Calculated properties

At the DFT-PBEsol level, Ga2AlAsTe2S (space group Cm) shows an aggregate shear-wave velocity V_S of 2.237 km/s and a Debye characteristic temperature from elastic data of 247.6 K.
At the PET-OMAD-S (machine-learned potential) level, AlGaTeSe4 (space group I-4, no. 82) shows an aggregate shear-wave velocity V_S of 2.100 km/s and a Debye characteristic temperature from elastic data of 234.3 K.